Calculated properties

tetragonal ScBaSe₂F [P4/mmm, #123]
functional: r2SCAN shifted to the HSE06 gap
ordinary refractive index at 589 nm: 2.92
index of refraction along c at a wavelength of 589 nm: 2.19

orthorhombic In₂Au₈Cu₃ [Cmmm, #65]
functional: r²SCAN
⟨q_Bader⟩(Cu): 0.34 e
⟨q_Bader⟩(Au): -0.34 e
⟨q_Bader⟩(In): 0.85 e

orthorhombic HfCu₂Fr₂Se₄ [C222, #21]
functional: r2SCAN+rVV10
Cu 3d orbital occupancy per atom: 9.8
occupied Cu 3d band centre relative to the VBM: -1.52 eV
Hf 5d orbital occupancy per atom: 3.0
Se 4p orbital occupancy per atom: 4.8
occupied Se 4p band centre relative to the VBM: -2.49 eV

Ag4AuBr5 [R3m]
functional: HSE
calculated direct band gap: 1.17 eV
calculated band-gap energy (incl. SOC): 0.93 eV
calculated min. direct gap (incl. SOC): 0.93 eV